Simulation summary

1. Ge–N bond scission in GeF3-NH2 (oxidized Ge nitride surface cluster) by aqueous HF in the presence of H3O⁺, reactants plus 3 explicit H2O, preformed etchant complex conc. 1 M, associative mechanism: PBE0-D3(BJ)/SMD//B3LYP-D4 (remark: this method missed its lab check) ΔG(separated reactants → reactant complex) at 25 °C 22.3 kJ/mol, free energy of TS1 (Ge–F formation with H transfer) relative to the isolated reactants at 25 °C 29.0 kJ/mol, Gibbs free energy of the first intermediate (adduct) relative to the separated reactants at 25 °C -4.8 kJ/mol, Gibbs free energy of the second intermediate (adduct) relative to the separated reactants at 25 °C -47.7 kJ/mol, Gibbs free energy of TS3 (Ge–O bond formation with H transfer) relative to the separated reactants at 25 °C -38.1 kJ/mol, ΔG(INT3, adduct) vs. separated reactants at 25 °C -78.4 kJ/mol
2. amorphous indium gallium zinc oxide with an atomic ratio of In:Ga:Zn = 1:3:6, O atom (neighbours Ga at 1.89 Å (which has 4 O), Zn at 1.93 Å (4 O), In at 2.07 Å (6 O)), pristine structure from quench run 5: LAK ΔSCF on r²SCAN geometries (remark: not checked against measurements; a learned potential made the glass) EB(O 1s) − ⟨EB(O 1s, defect-free film)⟩ 0.12 eV
3. cubic yttria in Ia-3, no. 206, silicon–vacancy complex (SiY–VY), charge -1, spin 1/2, on the Y site with 6 O at a mean 2.28 Å and the Y site with 6 O at a mean 2.28 Å, about C1 symmetry, nucleus: Y with 6 O at 2.19 to 2.53 Å, 2.19 Å from the atom with the most spin: r²SCAN on HSE06 geometries (remark: this charge is never the stable one) Voronoi spin population of the atom -0.014 electrons
4. a-SiO2 with 2.1 OSiMe3/nm² and 2.1 OH/nm², Cl atom (bonded to Si of the surface) of reacted BCl3 (split into CH3BCl2 (with CH3 from the slab, with no bond to the surface) and Cl (on Si)), adsorbed at an areal density of 0.69/nm²: r²SCAN ΔSCF on r²SCAN+rVV10 geometries (remark: not checked against measurements; one small patch, and a learned potential made the glass; the surface is metastable, as it has a lower form; other products may be lower) Cl 2p3/2 core-level shift (CLS) from the line of Cl bound to B in gas-phase BCl3 -2.29 eV, initial-state contribution to the chlorine 2p3/2 chemical shift from chlorine bonded to boron in BCl3 vapour -1.34 eV, Cl 2p3/2 core-level shift minus its initial-state part, relative to Cl bonded to B in gas-phase BCl3 -0.95 eV
5. rutile germania in P4_2/mnm, no. 136, silicon–hydrogen complex (Si_Ge–H_i), charge +1, Cs symmetry, atom: the defect's H, with 1 O as neighbours: r²SCAN single-atom spring constant k_max along the stiffest direction with all other atoms clamped 38.8 eV/Å², on-site IFC (intermediate axis, other atoms fixed) 5.64 eV/Å², lowest eigenvalue of the single-atom Hessian (all other atoms frozen) 3.08 eV/Å², H − D isotopic difference in harmonic zero-point vibrational energy (ZPVE) 95 meV
6. HfSi2 (hafnium disilicide) in Cmcm, no. 63, free-standing (110) slab, 0.47 nm thick,, atomic layers: 8, termination: Si on both faces, as-cut spacing to next Si layer: 0.38 Å, temperature: 300 K, transport direction: [1-10]: PBEsol on rescaled r²SCAN geometries (remark: not checked against measurements) Sharvin conductance per width GSh/W at a Fermi-level offset of -0.2 eV 2.35 G₀/nm, Sharvin conductance per width GSh/W at a Fermi-level offset of -0.1 eV 2.37 G₀/nm, Sharvin conductance per width GSh/W at a Fermi-level offset of +0.1 eV 2.46 G₀/nm, Sharvin conductance per width GSh/W at a Fermi-level offset of +0.2 eV 2.65 G₀/nm
7. ScAl in Pm-3m, no. 221, suspended 1 nm diameter [111]-oriented nanowire, 24 atoms per unit cell, composition Al12Sc12, T = 300 K, transport along the wire axis: r²SCAN (remark: not checked against measurements; partly reconstructed from the ideal cut; magnetic here, unlike the bulk, perhaps spuriously; gapped, so only thermal carriers conduct and the value is very unsure) Sharvin conductance 0.356 G₀, Sharvin conductance per unit area 0.0350 ×10¹⁵ S/m², ballistic conductance per unit area normalised by its bulk value 0.0919, electrical conductivity normalized to the bulk value for the same constant relaxation time 0.0184, relative contribution of the majority spin channel to the total ballistic conductance 83 %
8. zinc blende cadmium telluride, tellurium vacancy (VTe), lowest-energy structure taken separately for each charge: r²SCAN (remark: not checked against measurements) triply degenerate eigenvalue of the elastic dipole tensor (q = +2, EF = Ev, > 0 for dilatation of the crystal) 9.4 eV